Compound  Space group  System  Theory  Result
monoclinic Hf2TaSe6  C2/m  free-standing 2D crystal, thickness 1 layer  rev-vdW-DF2  average DOS within approximately ±0.2 eV of the Fermi level 0.318 states/eV per atom
trigonal Sc3GaCN  P-3m1  -  HSEsol  average DOS within approximately ±0.4 eV of the Fermi level 0.404 states/eV per atom